formula; symmetry; case; theory; d_min(Nb–P), q = +2 [angstrom]; niobium displacement from the lattice site in the +2 charge state [angstrom]; d_min(Nb–P), q = +1 [angstrom]; niobium displacement from the lattice site in the +1 charge state [angstrom]; d_min(Nb–P), q = 0 [angstrom]; niobium displacement from the lattice site in the 0 charge state [angstrom]
InAl3P4; P-43m; Nb on Al's site, an ordered alloy; r2SCAN; 2.41; 0.02; 2.45; 0.01; 2.48; 0.01